{"compound": "the reaction CH3F* → CH3* + F* on Ir(100)", "method": "harmonic transition-state theory on r2SCAN+rVV10//rev-vdW-DF2", "remark": "the same calculation in rev-vdW-DF2 missed its lab check on barriers", "log10 of the forward rate constant in s⁻¹ (200 °C)": -1.2, "log10 of the forward rate constant in s⁻¹ (300 °C)": 1.3, "log10 of the forward rate constant in s⁻¹ (400 °C)": 3.0, "log10 of the backward rate constant in s⁻¹ (300 °C, per site at unit coverages)": -6.7, "log10 of the reaction probability per collision from the gas (300 °C)": -10.2}
{"compound": "reaction chd* → cyclo[CH2CHCHCHCHCH]* + H* on Rh(111) precovered with 9.9 F per nm²", "system": "1.01 nm² cell, chd: 1,3-cyclohexadiene", "method": "harmonic transition-state theory on optB88-vdW//rev-vdW-DF2", "remark": "the same calculation in rev-vdW-DF2 missed its lab check on clean surfaces' barriers; may be too fast, as any rise to the separated fragments isn't counted", "log10 of the forward rate constant in s⁻¹ (200 °C)": 12.5, "log10 of the forward rate constant in s⁻¹ (300 °C)": 12.6, "log10 of the forward rate constant in s⁻¹ (400 °C)": 12.7}
{"compound": "reaction Pt(CH2CHCH2)2* → Pt(CH2CHCH2)(CH2CHCH)* + H* on Si-terminated PtSi(011) (axes b < a < c) precovered with 3.8 CH2CHCH2 per nm²", "system": "supercell area of 1.58 nm²", "method": "harmonic transition-state theory on RPBE//rev-vdW-DF2", "remark": "the layer rearranges into a higher form than its reference, and a lower one may exist; may be too fast, as any rise to the separated fragments isn't counted", "log10 of the forward rate constant in s⁻¹ (200 °C)": -4.6, "log10 of the forward rate constant in s⁻¹ (300 °C)": -1.5, "log10 of the forward rate constant in s⁻¹ (400 °C)": 0.7}
{"compound": "the reaction SiH3N(C(CH3)(NCH(CH3)2))(CH(CH3)2)* → SiH2N(C(CH3)(NCH(CH3)2))(CH(CH3)2)* + H* on Si-terminated NiSi2(111)", "method": "harmonic transition-state theory on r2SCAN+rVV10//rev-vdW-DF2", "remark": "the same calculation in rev-vdW-DF2 missed its lab check on barriers; a lower, chelated state may have been missed", "log10 of the forward rate constant in s⁻¹ (200 °C)": 4.1, "log10 of the forward rate constant in s⁻¹ (300 °C)": 5.2, "log10 of the forward rate constant in s⁻¹ (400 °C)": 6.0}
{"compound": "SiClOCH(CH3)2(ads) → SiOCH(CH3)2(ads) + Cl(ads) on C54-TiSi2(131) (Si/Ti termination, a < b < c)", "method": "harmonic transition-state theory on rev-vdW-DF2", "remark": "this method missed its lab check on barriers; no saddle, and the path may rise further", "log10 of the forward rate constant in s⁻¹ (200 °C)": 12.2, "log10 of the forward rate constant in s⁻¹ (300 °C)": 12.3, "log10 of the forward rate constant in s⁻¹ (400 °C)": 12.3, "log10 of the backward rate constant in s⁻¹ (300 °C, per site at unit coverages)": 7.0}
{"compound": "H transfer from adsorbed CH2CCHCCH2 to the Ni/Si-terminated NiSi(010) surface (unit cell with b < a < c) to give CH2CCHCCH* and H*", "method": "harmonic transition-state theory on RPBE//rev-vdW-DF2", "remark": "the barrier may be too low, as DFT didn't follow the whole path", "log10 of the forward rate constant in s⁻¹ (200 °C)": 0.6, "log10 of the forward rate constant in s⁻¹ (300 °C)": 2.8, "log10 of the forward rate constant in s⁻¹ (400 °C)": 4.4, "log10 of the backward rate constant in s⁻¹ (300 °C, per site at unit coverages)": 3.7}
{"compound": "the reaction Hf(MeCp)* → Hf(cyclo[C(CH2)CHCHCHCH])* + H* on Hf/N-terminated HfN(100)", "method": "harmonic transition-state theory on r2SCAN+rVV10//rev-vdW-DF2", "remark": "the same calculation in rev-vdW-DF2 missed its lab check on barriers; the barrier may be too low, as DFT didn't follow the whole path", "log10 of the forward rate constant in s⁻¹ (200 °C)": 4.3, "log10 of the forward rate constant in s⁻¹ (300 °C)": 5.7, "log10 of the forward rate constant in s⁻¹ (400 °C)": 6.8, "log10 of the backward rate constant in s⁻¹ (300 °C, per site at unit coverages)": 0.7}
{"compound": "Al(N(CH3)2)2Cl → Al(N(CH3)2)Cl + N(CH3)2 (all species adsorbed, RuAl(110), Al/Ru termination)", "method": "harmonic transition-state theory on RPBE//rev-vdW-DF2", "log10 of the forward rate constant in s⁻¹ (200 °C)": 5.3, "log10 of the forward rate constant in s⁻¹ (300 °C)": 6.6, "log10 of the forward rate constant in s⁻¹ (400 °C)": 7.5, "log10 of the backward rate constant in s⁻¹ (300 °C, per site at unit coverages)": 8.0, "log10 of the reaction probability per collision from the gas (300 °C)": -3.7}